Computed values

1. amorphous InGaZnO_x (In/Ga/Zn molar ratio 5/1/6), In atom (neighbours O at 2.10, 2.17, 2.17 and 2.39 Å; H at 1.79 Å; nearest metal Zn at 3.02 Å; 1.79 Å from the defect) at an O vacancy with one H 2.7 Å away (charge -1; as H on metal; the missing O was bonded to 2 In and 2 Zn; the metals nearest to the vacant site are In at 1.7 Å, Zn at 1.9 Å, In at 2.0 Å, Zn at 2.7 Å and Ga at 3.6 Å): HSE06 ΔSCF on r2SCAN geometries (remark: not checked against measurements; a learned potential made the glass; it may ionize in a larger cell; metals trap two of the electrons, and in HSE06 such forms are almost never as stable as charge +1; without the cell's charged background, about 0.2 eV higher per unit of positive charge) In 3d binding energy relative to the average for indium in the defect-free film -0.19 eV
2. hydroxylated α-Al₂O₃(0001) surface (15.3 bridging OH nm⁻²), reaction O-H* + CoCp(CO)2 → O-Co(CO)2* + CpH (first ligand exchange), surface cell area 1.37 nm²: RPBE//r2SCAN+rVV10 (remark: not checked against measurements; includes a rearrangement after desorption; other bonds change too) desorption energy of the gaseous product -2.03 eV
3. bare Mo(110), band of the symmetric Mo-F stretch of F bonded to three Mo (one mode per cell) at the reacting site before the step F* + SiF3* → SiF4 (earlier: SiF4 dissociates at its bond to F), 1.1 nm² cell: DFT (PBEsol) average length of the stretching bonds 2.175 Å
4. a shorted capacitor of polar (Pca21) Hf0.5Zr0.5O2 (001) between Ti-ended TiN(111) electrodes, 8 cation planes thick, ordered alloy, rock-salt TiN strained to fit the film, abrupt single-domain model, polarization counted from cubic fluorite, with Hf in place of all the outermost cations at its top interface, polarized away from the top interface: r2SCAN+rVV10 (remark: not checked against measurements; the film became distorted at an interface; the reference film became distorted at an interface) Δ(E_CBM − EF) at the top interface relative to the stoichiometric termination -0.09 eV